* magnesium-containing Σ = 7 (321)[-111] symmetrical tilt boundary in body-centred cubic Mo, segregant areal density 1.08 nm^-2: DFT (PBEsol) (remark: the same calculation in r2SCAN missed its lab check) min. E_seg, E(most stable segregation site) − E(most stable site in bulk Mo) -0.48 eV
* diffusion of O along the Mo(110)–Ru(0001) coincidence boundary, 15:16 surface unit cells, twist angle 24.7°, in-plane strain in Ru of 3% and 0.9%: RPBE (remark: the same calculation in r2SCAN missed its lab check; an idealized interface) ΔE_seg (reference: most stable solute site in bulk Mo, negative = segregation favored) -0.93 eV